r2SCAN+rVV10//rev-vdW-DF2 gives the decomposition of surface-bound HCOO to surface-bound HCO and oxygen adatom on Rh(100) (remark: the same calculation in rev-vdW-DF2 missed its lab check) a forward activation barrier from the adsorbed reactant of 0.90 eV.

optB88-vdW//rev-vdW-DF2 predicts that the reaction MoOCl4* → MoCl4* + O* on Mo(110) precovered with 5.3 CO per nm² (1.12 nm² cell) (remark: the same calculation in rev-vdW-DF2 missed its lab check on clean surfaces' barriers; a pose with a barely broken bond is lower; an adsorbed state may be short-lived; it may split as it lands; the saddle has no imaginary mode on a rigid slab; the layer rearranges into a higher form than its reference, and a lower one may exist; further bonds break past the saddle; the top lies below the separated reactants or products) has a forward activation barrier from the adsorbed reactant of -0.05 eV.

rev-vdW-DF2 predicts that CH3OH* → CH2OH* + H* on acac-precovered Ir(111) (3.1 acac/nm²) (1.61 nm² cell, acac: acetylacetonate) (remark: this method missed its lab check on clean surfaces' barriers; the layer has a lower arrangement that the search missed; the search may have missed a lower arrangement of the layer) has a forward activation barrier from the adsorbed reactant of 1.35 eV and an ETS relative to the gas-phase reactant of 0.91 eV.

r2SCAN+rVV10//rev-vdW-DF2 predicts that the reaction Ru(dmbd)(CO)3* → Ru(CO)3* + dmbd* on Al-terminated RuAl(100) precovered with 6.2 CH3 per nm² (1.61 nm² cell, dmbd: 2,3-dimethylbutadiene) (remark: the same calculation in rev-vdW-DF2 missed its lab check on clean surfaces' barriers; a lower path may have been missed; DFT didn't follow the whole path) has a forward activation barrier from the adsorbed reactant of 1.48 eV and an ETS relative to the gas-phase reactant of 0.63 eV.

rev-vdW-DF2 predicts that the reaction WO2Cl2* → WO2Cl* + Cl* on Si-terminated tetragonal WSi2(112) precovered with 12.9 O per nm² (1.24 nm² cell) (remark: this method missed its lab check on clean surfaces' barriers; the surface itself rearranges; an adsorbed state may be short-lived; it may split as it lands; may include a further rebuilding of the surface) has a forward activation barrier from the adsorbed reactant of 1.09 eV.

r2SCAN+rVV10//rev-vdW-DF2 predicts that the reaction Ru(chd)(CO)3* → Ru(CO)3* + chd* on Ru(10-15) precovered with 11.8 H per nm² (1.69 nm² cell, chd: 1,3-cyclohexadiene) (remark: the same calculation in rev-vdW-DF2 missed its lab check on clean surfaces' barriers; an adsorbed state may be short-lived; DFT didn't follow the whole path) has a forward activation barrier from the adsorbed reactant of 1.24 eV.

rev-vdW-DF2 gives the reaction Co(EtCp)2* → Co(cyclo[C(CHCH3)CHCHCHCH])(EtCp)* + H* on Si-terminated CoSi2(111) precovered with 2.0 (EtCp) per nm² (1.49 nm² of surface per periodic cell) (remark: this method missed its lab check on clean surfaces' barriers; the layer rearranges into a higher form than its reference, and a lower one may exist; the search may have missed a lower arrangement of the layer) a forward activation barrier from the adsorbed reactant of 1.59 eV, an ETS relative to the gas-phase reactant of 0.58 eV and a transition-state destabilization relative to the clean surface, both energies referenced to the gas (positive = less stable) of 1.13 eV.

RPBE//rev-vdW-DF2 predicts that the dissociation of adsorbed CHNH2 into adsorbed NH2 and CH on the Al-terminated Ni2Al3(10-11) surface has a forward activation barrier from the adsorbed reactant of 0.92 eV.

r2SCAN+rVV10//rev-vdW-DF2 predicts that the reaction AlH* → Al* + H* on Al-terminated NiAl(100) (remark: the same calculation in rev-vdW-DF2 missed its lab check) has a forward activation barrier from the adsorbed reactant of 0.47 eV.

RPBE//rev-vdW-DF2 gives the reaction Hf(N(CH3)2)3(NH3)(Cp)* → Hf(N(CH3)2)2(NH3)(Cp)* + N(CH3)2* on Hf/N-terminated HfN(100) a forward activation barrier from the adsorbed reactant of 0.86 eV.

rev-vdW-DF2 predicts that the reaction AlCpCl* → AlCl* + (Cp)* on Al/Cu-terminated θ-CuAl2(101) (remark: this method missed its lab check) has a forward activation barrier from the adsorbed reactant of 0.36 eV.

optB88-vdW//rev-vdW-DF2 gives the reaction Ni(CH2CHCH2)(Cp)* → Ni(Cp)* + CH2CHCH2* on Si-terminated NiSi2(111) precovered with 7.8 Cl per nm² (1.15 nm² of surface per periodic cell) (remark: the same calculation in rev-vdW-DF2 missed its lab check on clean surfaces' barriers; the surface itself rearranges; the layer rearranges into a higher form than its reference, and a lower one may exist) a forward activation barrier from the adsorbed reactant of 1.74 eV and an ETS relative to the gas-phase reactant of 0.90 eV.

r2SCAN+rVV10//rev-vdW-DF2 gives the elementary step cyclo[CH(SiH3)CHCHCHCH]* → cyclo[CH(SiH2)CHCHCHCH]* + H* on tetragonal MoSi2(110) with mixed Mo/Si termination (remark: the same calculation in rev-vdW-DF2 missed its lab check; an earlier saddle may be higher) a forward activation barrier from the adsorbed reactant of 0.31 eV and an ETS relative to the gas-phase reactant of -2.30 eV.

optB88-vdW//rev-vdW-DF2 predicts that H loss from SiHCl3* to form SiCl3* and H* on the Si-terminated (111) facet of C54-type TiSi2 already bearing 8.8 Br adatoms per nm² (1.36 nm² of surface per periodic cell) (remark: the same calculation in rev-vdW-DF2 missed its lab check on clean surfaces' barriers; the surface itself rearranges; the layer has a lower arrangement that the search missed; the search may have missed a lower arrangement of the layer; may include a further rebuilding of the surface; the layer is metastable) has a forward activation barrier from the adsorbed reactant of 1.67 eV.

rev-vdW-DF2 gives the reaction Ti(CH2)(CH3)Cp2* → Ti(CH3)Cp2* + CH2* on Si-terminated TiSi(210) (axes b < c < a) (remark: this method missed its lab check) a forward activation barrier from the adsorbed reactant of 0.79 eV.

optB88-vdW//rev-vdW-DF2 predicts that bond scission in adsorbed AlH2(N(CH3)3) yielding the adsorbates AlH2 and N(CH3)3 on the Pt(111) facet (remark: the same calculation in rev-vdW-DF2 missed its lab check; a pose with a barely broken bond is lower; the path may rise further; only an estimate, as no saddle converged; further bonds break past the saddle) has a forward activation barrier from the adsorbed reactant of 0.28 eV.

RPBE//rev-vdW-DF2 predicts that the elementary step HCl* → Cl* + H* on the Si-terminated NbSi2(10-12) surface bearing 9.1 pre-adsorbed Cl per nm² (1.53 nm² of surface per periodic cell) (remark: the surface itself rearranges; the layer rearranges into a lower form than its reference; the layer has a lower arrangement that the search missed; counts from the reactant's rearranged layer; the search may have missed a lower arrangement of the layer; may include a further rebuilding of the surface) has a forward activation barrier from the adsorbed reactant of 1.44 eV.

r2SCAN+rVV10//rev-vdW-DF2 gives the reaction SiIOCH3* → CH3O* + SiI* on Si-terminated HfSi(210) (axes b < c < a) (remark: the same calculation in rev-vdW-DF2 missed its lab check) a forward activation barrier from the adsorbed reactant of 0.71 eV.

optB88-vdW//rev-vdW-DF2 predicts that the reaction Ta((CH3)3CN)(HN(CH3)2)(NH2)* → Ta((CH3)3CN)(NH2)* + HN(CH3)2* on N-terminated ε-TaN(10-11) (remark: the same calculation in rev-vdW-DF2 missed its lab check; the saddle is mainly another motion than the bond's breaking) has a forward activation barrier from the adsorbed reactant of 1.45 eV.